Calculated properties

## o-HfO₂ [#29], N dopant on an O site, 3-fold Hf-coordinated O site, mean distance 2.10 Å, total magnetic moment 1 μB for q = +2 and 0 μB for q = +1, metastable configuration for q = +1
DD-r2SCAN results
remark: such values missed their lab check
lattice relaxation energy in charge state +2, starting from the relaxed structure of charge state +1: 1.29 eV
Huang-Rhys parameter for charge state +2, from the relaxed geometry of charge state +1: 32
effective harmonic phonon energy of the q = +2 potential energy curve in the +2/+1 configuration coordinate diagram: 35 meV
lattice relaxation energy in charge state +1, starting from the relaxed structure of charge state +2: 1.27 eV
Huang-Rhys parameter for charge state +1, from the relaxed geometry of charge state +2: 35
effective harmonic phonon energy of the q = +1 potential energy curve in the +2/+1 configuration coordinate diagram: 31 meV

## bixbyite In₂O₃ [#206], Mn dopant on an In site, In(C2) site, +1 charge state, 3 unpaired electrons, without free-carrier scattering, defect density 1×10^20 cm^-3
PBEsol (partly with r2SCAN force constants) + T-matrix and Boltzmann transport results
remark: the same calculation in r2SCAN missed its lab check on dopants that give free carriers; the defect's scattering is probably a little low; leaves out scattering by the defect's spin or reorientation
phonon thermal conductivity degradation (T = 300 K): 7.7 %
excess thermal resistivity at 300 K: 6.5 m K/kW

## HCl/Si(100) at a coverage of 6.8 HCl per nm² (starting from the clean p(2×2) buckled-dimer surface), recoil ejection of Si2HCl3 from the surface, outward momentum normal to the surface imparted to the entire Si₂HCl₃ moiety, attached via 2 Si–Si bonds with its Si lying 3.16 Å beneath the topmost atom, 1.18 nm² simulation cell, 0 K
PBEsol on r2SCAN geometries results
remark: the same calculation in r2SCAN missed its lab check on differences between elements' cohesive energies
rigid separation energy of neutral Si₂HCl₃ from the surface (no atoms relaxed): 4.88 eV

## amorphous In-Ga-O with In:Ga = 2:1, O atom (bonded to 3 In at 2.04 to 2.05 Å), undefected host, quenched structure no. 7
HSE06 on r2SCAN geometries results
remark: such values missed their lab check; a learned potential made the glass
C_Q(¹⁷O): 5.72 MHz

## the reaction MoH2Cp2* → MoHCp2* + H* on Mo(110) precovered with 1.1 (Cp) per nm², 1.75 nm² cell
r2SCAN+rVV10//rev-vdW-DF2 results
remark: the same calculation in rev-vdW-DF2 missed its lab check on clean surfaces' barriers; an adsorbate's ring lies on the surface, and has nearly left its metal; it may split as it lands
activation energy from the adsorbed reactant: 0.15 eV

## amorphous form of InGaZnO₄, O atom (bonded to 1 In, 1 Ga and 1 Zn; 3.33 Å from the defect) at an O vacancy with one H 2.7 Å away (charge -1; as H on metal; the missing O was bonded to 1 In and 2 Zn; the metals nearest to the vacant site are Zn at 1.2 Å, Zn at 1.8 Å, In at 2.3 Å, Ga at 2.9 Å and Ga at 2.9 Å)
r2SCAN meta-GGA results
remark: not checked against measurements; a learned potential made the glass; metals trap two of the electrons, and in HSE06 such forms are almost never as stable as charge +1; without the cell's charged background, about 0.2 eV higher per unit of positive charge; with the core hole its sign may differ
O 1s BE shift (initial state only) vs. mean O BE of the defect-free film: 0.13 eV
initial-state O 1s core-level binding energy shift relative to the same atom in the defect-free structure: 0.10 eV

## Sn solute atom in the [001]-tilt Σ5 (210) symmetric grain boundary of bcc W, solute coverage of one atom per 0.90 nm²
r2SCAN meta-GGA results
remark: only its sign was checked against measurements
Δ(2γ_int) per solute atom in the Rice-Wang model, solute in the as-cleaved position (negative = embrittling): -1.72 eV
change in work of separation per unit area (solute left in its as-cleaved position): -0.31 J/m²

## zinc blende GaAs, C dopant on an As site paired with a S dopant on an As site, charge 0, Cs symmetry, atom: the defect's C, with 4 Ga as neighbours
r2SCAN meta-GGA results
largest eigenvalue of the on-site force-constant matrix (all other atoms held fixed): 14.1 eV/Å²
self-force constant along the middle principal axis with the rest of the lattice frozen: 13.3 eV/Å²
smallest eigenvalue of the on-site force-constant matrix with all other atoms held fixed: 12.1 eV/Å²

## MoP [P-6m2], interstitial N, most stable site, N next to 1 P and 3 Mo, host P displaced off the lattice sites, N taken from NH3 with release of H2
RPBE on rescaled r2SCAN geometries results
remark: not checked against measurements
dissolution energy neglecting zero-point vibrations: 3.69 eV
solution energy E_sol with r²SCAN ZPE: 3.32 eV

## amorphous indium gallium zinc oxide with an atomic ratio of In:Ga:Zn = 3:1:1, O atom (bonded to 1 In, 1 Ga and 2 Zn; 2.57 Å from the defect) at an O vacancy holding two H (charge +2; as one H on metal and a hydroxyl; the missing O was bonded to 2 In and 1 Ga; nearest metals Ga at 1.7 Å, In at 2.3 Å, In at 2.9 Å, In at 3.3 Å and Zn at 3.4 Å)
LAK on r2SCAN geometries results
remark: such values missed their lab check; a learned potential made the glass; includes a lasting rearrangement of the glass; the sign means little, as η is near 1
C_Q(¹⁷O): -2.45 MHz

## monoclinic ZrO₂ [#14], Cl dopant on an O site paired with a Mg dopant on a Zr site, defect charge +3, O site with CN = 3, host d(O–Zr) = 2.05–2.16 Å
r2SCAN meta-GGA results
remark: such values missed their lab check, which had only other elements
defect-induced change in the 3d binding energy of one zirconium atom 3.0 Å from the center of the defect (initial-state model, relative to the perfect crystal): 0.84 eV
defect-induced change in the 3d binding energy of one zirconium atom 3.4 Å from the center of the defect (initial-state model, relative to the perfect crystal): 0.52 eV
defect-induced change in the 3d binding energy of one zirconium atom 3.9 Å from the center of the defect (initial-state model, relative to the perfect crystal): 0.82 eV

## clean Cu(111) surface after addition of 4.6 O/nm², recoil ejection of Cu from the surface, outward normal kick of 6.947 eV, Cu site with 9 Cu-Cu and 1 Cu-O bonds to the surface, 1.10 Å down from the uppermost atom, 0.66 nm² surface cell at 0 K, one trajectory
r2SCAN molecular dynamics results
vertical rise Δz of Cu at 13.01 fs: 0.58 Å
vertical rise Δz of Cu at 23.59 fs: 1.03 Å
vertical rise Δz of Cu at 36.99 fs: 1.56 Å
vertical rise Δz of Cu at 49.1 fs: 2.00 Å
vertical rise Δz of Cu at 65.36 fs: 2.54 Å
vertical rise Δz of Cu at 83.3 fs: 3.05 Å

## gas-phase dissociation Hf(OMe)4(SMe2)⁺ → Hf(OMe)4⁺ + Me2S
ωB97M-V//ωB97X-D3(BJ) results
remark: not checked against measurements
ΔE of dissociation at 0 K: 1.63 eV

## amorphous indium gallium zinc oxide with an atomic ratio of In:Ga:Zn = 10:1:1, In atom (bonded to 6 O; 3.83 Å from the defect) at interstitial H (charge -1; as H on metal; nearest metals In at 1.7 Å, Zn at 2.2 Å, Ga at 3.0 Å, In at 3.1 Å and In at 3.5 Å)
LAK on r2SCAN geometries results
remark: such values missed their lab check, which had only other elements; a learned potential made the glass; usually not the lowest form at this charge; includes a lasting rearrangement of the glass
¹¹⁵In NMR quadrupolar coupling parameter C_Q: 245 MHz

## amorphous indium gallium zinc oxide with an atomic ratio of In:Ga:Zn = 3:2:1, O atom (bonded to 1 In and 2 Ga; 3.50 Å from the defect) at interstitial H (charge -1; as H on metal; nearest metals Ga at 1.7 Å, Zn at 1.7 Å, Ga at 2.4 Å, In at 2.9 Å and In at 2.9 Å)
r2SCAN meta-GGA results
remark: not checked against measurements; a learned potential made the glass; usually not the lowest form at this charge; without the cell's charged background, about 0.2 eV higher per unit of positive charge; with the core hole its sign may differ
O 1s BE shift (initial state only) vs. mean O BE of the defect-free film: -0.53 eV
initial-state O 1s core-level binding energy shift relative to the same atom in the defect-free structure: -0.12 eV

## β-Si₃N₄, Pt dopant on a Si site, charge -2, atom: Pt with 4 N at 1.92 to 2.34 Å and 1 Si at 2.42 Å, part of the defect
r2SCAN meta-GGA results
remark: the ground state's spin is unsure
QTAIM atomic charge of Pt in the ground state: 0.43 e

## thermal ALD of RuAl on Al-terminated RuAl(100) from Ru(acac)2(CO)2, then Al(CH3CH(CH2)CH3)3, doses: 10 Pa for 2 s then 100 Pa for 10 s, with 5 s purges, acac: acetylacetonate
a mean-field microkinetic model on optB88-vdW//rev-vdW-DF2 (worse than guessing on published processes) results
remark: this model missed its lab check; the precursor already loosens a ligand as it lands; the model has no sink for the precursor's carbon, so any that stays limits growth; no growth of RuAl, with solid Al2O3 favoured; that may be false, as this functional puts deposition too far uphill; the co-reactant alone keeps depositing its own metal; not yet steady
net growth per cycle (GPC) of Al at 200 °C: 0.056 atoms/nm²
net growth per cycle (GPC) of Ru at 200 °C: 0.00 atoms/nm²

## Ru(0001) surface with a 1/4 ML p(2×2) oxygen adlayer in hcp hollow sites, Cl atom (bonded to W, and to Ru of the surface; one of 2 alike) of intact adsorbed WCl5, at a coverage of 0.99/nm²
RPBE ΔSCF on r2SCAN+rVV10 geometries results
remark: not checked against measurements
BE(Cl 2p3/2) + Φ(adsorbate-free surface) − BE(Cl 2p3/2, Cl bonded to H in HCl gas): -3.79 eV

## pristine rutile TiO₂(110), Cl atom (in Cl3Ti; bonded to Ti, and to Ti of the surface; one of 2 alike) of the adsorbed product of the step TiCl4 → TiCl3* + Cl*, at a coverage of 0.87/nm²
HSE06 ΔSCF on r2SCAN+rVV10 geometries results
remark: its lab check passed, but had no case like this; the product may have lower forms
Cl 2p3/2 BE (vs. E_vac of the adsorbate-free surface, one-point calibration to experiment): 204.19 eV

## 4H-SiC [#186], Cl dopant on a C site paired with a P dopant on a C site, lowest-energy configuration for each charge state
DD-r2SCAN results
remark: the pair may not be bound; not checked against measurements
lowest principal value of the defect elastic dipole, q = +1, Fermi energy at the valence-band maximum (expansion positive): 33.9 eV
intermediate principal value of the force dipole tensor (elastic dipole, positive for dilation of the crystal) in the +1 charge state, E_F at the valence band top: 35.4 eV
largest eigenvalue of the defect force-dipole tensor at charge +1, with the Fermi level at the valence band edge (positive when the defect expands the lattice): 40.8 eV

## hydroxylated α-cristobalite SiO₂(101) with 4.9 single silanols per nm², reaction O-Sb(NMe2)2* + H2O + H2O → O-Sb(NMe2)(OH)* + HNMe2 + H2O (co-reactant's ligand exchange; following O-H* + Sb(NMe2)3 → O-Sb(NMe2)2* + HNMe2; the grafted Sb is bonded to one O of the surface), A = 1.63 nm² per surface cell
ωB97M-V//r2SCAN+rVV10 results
remark: not checked against measurements
E_ads of both co-adsorbed molecules before reaction (negative if bound): -1.07 eV
ΔE_rxn from the separated reactants to the separated products: -0.15 eV
reaction energy ΔE, separated reactants → separated products, at the most favorable site found: -0.36 eV
energy of reaction from isolated reactants to adsorbed products, before any product desorbs: -1.03 eV
E(both gaseous products desorbed) − E(both adsorbed): 0.88 eV

## BAs [#216], B-site P at the 30° As-core Shockley partial, Burgers vector 1/6⟨112⟩, line along ⟨110⟩, glide plane (111), core structure: glide set, with its core atoms paired along the line, one defect per 13.5 Å of line
r2SCAN meta-GGA results
distance between phosphorus and its closest atom in the bulk, charge +2: 2.29 Å
Löwdin charge of P in the bulk, charge state +2: 0.20 e

## C [Fd-3m], Al on C's site next to B on C's site, charge +1, spin 1/2, about Cs symmetry, nucleus: Al with 3 C at 1.80 to 1.84 Å and 1 B at 1.92 Å, part of the defect, 1.84 Å from the atom with the most spin
DD-PBE0 on HSE06 geometries results
remark: probably depends on the cell's size
∫(ρ↑ − ρ↓) dV over the atom's Voronoi cell: 0.046 electrons

## vanadium aluminum carbide V₂AlC [#194], Fe interstitial defect
optB86b-vdW on r2SCAN geometries results
remark: not checked against measurements
solution energy of Fe relative to bulk Fe: 2.77 eV